Computed values

Formula	Symmetry	System	Theory	Remark	Result
Al on Ga's site with added H near the interface of amorphous Al2O3 on β-Ga2O3(-201)	-	β-Ga$_{2}$O$_{3}$, d = 0.5 Å from interface 1	HSE06 hybrid DFT	one site in one model; not checked against measurements	passivation reaction energy (negative if exothermic) exchanging atoms with H2 molecules (Fermi level at mid-gap of β-Ga2O3) -1.15 eV
gas-phase abstraction Rh(acac)(cod) + CH3 → Rh(CH3C(O)CHC(CH2)O)(cod) + CH4	-	acac: acetylacetonate, cod: 1,5-cyclooctadiene	ωB97M-V//ωB97X-D3(BJ)	this method missed its lab check on activation energies	ΔH‡ (298 K, doublet path, vs. separated reactants) 40.6 kJ/mol
hydroxylated α-cristobalite SiO$_{2}$(101) (single silanols, 4.9 OH/nm²)	-	reaction O-H* + SiF4 → O-SiF3* + HF (first ligand exchange), slab area 1.63 nm² per cell	transition-state theory on HSE06-D3(BJ)//r²SCAN+rVV10 with a ωB97M-V cluster correction	r2SCAN+rVV10 missed its lab check on barriers	log10 of the reaction rate per free site (s⁻¹) from the gas phase at 1 Torr and 100 °C -6.7; log10 of the reaction rate per free site (s⁻¹) from the gas phase at 1 Torr and 200 °C -5.2; log10 of the reaction rate per free site (s⁻¹) from the gas phase at 1 Torr and 300 °C -4.2; log10 of the reaction rate per free site (s⁻¹) from the gas phase at 1 Torr and 400 °C -3.5; lg(k/s⁻¹) for passage over the barrier from the adsorbed state at 100 °C 0.0; lg(k/s⁻¹) for passage over the barrier from the adsorbed state at 200 °C 2.3
beta-gallium oxide	C2/m, No. 12	(S$_{\mathrm{O}}$ + Zn$_{\mathrm{Ga}}$) complex, charge 0, spin 1/2, on the Ga site with 4 O at a mean 1.84 Å and the O site with 3 Ga at a mean 1.91 Å, about Cs symmetry, nucleus: Ga with 5 O at 1.94 to 2.12 Å and 1 S at 2.32 Å, 2.32 Å from the atom with the most spin, mean of 2 alike	DD-PBE0 on HSE06 geometries	this charge is never the stable one; the isotropic part lacks core polarization	⁶⁹Ga isotropic hyperfine coupling -50.3 MHz; axial hyperfine coupling constant b of ⁶⁹Ga (with A∥ = a + 2b) -0.72 MHz
dissociation of adsorbed CHCC into adsorbed CCC and H on the Co/Si-terminated CoSi$_{2}$(110) surface	-	-	rev-vdW-DF2	-	C–H distance in the transition state, breaking bond 1.77 Å; transition-state imaginary-mode wavenumber with immobile slab atoms, sign dropped 774 cm⁻¹; net QTAIM charge on the adsorbate in the transition state -1.71 e; ZPE correction to E$_{a}$,fwd -0.17 eV
zinc blende silicon carbide	-	Ag$_{\mathrm{Si}}$ defect, 3C polytype, charge -1, spin 1, about C3v symmetry, nucleus: C with 4 Si at 1.87 to 1.89 Å, 2.91 Å from the atom with the most spin, mean of 3 alike	HSE06 hybrid DFT	-	smallest-magnitude principal component of the carbon-13 HFC tensor 2.32 MHz; middle principal component of the carbon-13 HFC tensor (ordered by magnitude) 2.36 MHz; largest-magnitude principal value of the ¹³C hyperfine tensor 6.03 MHz; core-polarization correction to the ¹³C Fermi-contact hyperfine coupling -1.19 MHz
nickel interstitial in amorphous GeS$_{2}$	-	q = 0, cell-to-cell mean	r²SCAN+rVV10 on r²SCAN geometries	not checked against measurements; a learned potential made the glass; the guest binds to a flaw of the glass in some cells; charge or spin leaves the guest in some cells	overall barrier to travel 10 Å from the most stable position 1.66 eV
gas-phase ion-pair formation e⁻ + CoCp(thf) → CoCp⁻ + THF⁺ + e⁻	-	thf: tetrahydrofuran	PBE0-D3(BJ)//ωB97X-D3(BJ)	not checked against measurements; a structure keeps a stray imaginary mode	thermodynamic threshold energy at 0 K 9.29 eV
monoclinic hafnium oxide	P2$_{1}$/c, No. 14	(Al$_{\mathrm{Hf}}$ + Si$_{\mathrm{Hf}}$) complex, charge 0, spin 1/2, about C1 symmetry, nucleus: O with 1 O at 2.13 Å and 3 Hf at 2.14 to 2.20 Å, with the most spin	HSE06 hybrid DFT	a lower, rearranged state exists	oxygen-17 hyperfine interaction tensor eigenvalue closest to zero 11.2 MHz; intermediate-magnitude principal value of the ¹⁷O hyperfine tensor 12.3 MHz; largest-magnitude principal value of the ¹⁷O hyperfine tensor -270 MHz; core correction A$_{1c}$ to the ¹⁷O Fermi-contact hyperfine coupling 80.5 MHz
reaction MoH2Cp2(g) + 2 SiHCl3(g) + 3 H2(g) → MoSi2(s) + CpH(g) + 3/2 C2H4(g) + C2H2(g) + 6 HCl(g)	-	-	rev-vdW-DF2	this method missed its lab check, putting depositions too far uphill	ZPE-uncorrected reaction energy (electronic energies only) 5.27 eV; ΔG$_{rxn}$ (200 °C, each gas at 1 bar) 2.64 eV; ΔG$_{rxn}$ (300 °C, each gas at 1 bar) 2.07 eV; ΔG$_{rxn}$ (400 °C, each gas at 1 bar) 1.51 eV
tantalum nitride	P-6m2, No. 187	vacancy-assisted K migration, substitutional on the Ta site, paired with a Ta vacancy, chemical potentials limited by the elemental phases or spontaneous vacancy formation, competing compounds neglected	optB86b-vdW on r²SCAN geometries	the same calculation in r2SCAN missed its lab check; a structure wasn't relaxed in its final electronic state; diffusion in real samples may be far faster	activation energy of diffusion with equilibrium vacancies, Ta-rich 6.40 eV; activation energy of diffusion with equilibrium vacancies, N-rich 3.73 eV
amorphous In-Ga-Zn oxide (In:Ga:Zn = 2:1:3)	-	Ga atom (bonded to 5 O; 3.60 Å from the defect) at an O vacancy (charge 0; the missing O was bonded to 2 In and 1 Zn; nearest metals In at 2.0 Å, Zn at 2.3 Å, In at 2.6 Å, Zn at 2.6 Å and In at 3.0 Å)	HSE06 on r²SCAN geometries	such values missed their lab check; a learned potential made the glass; it may ionize in a larger cell	C_Q(⁷¹Ga) -12.7 MHz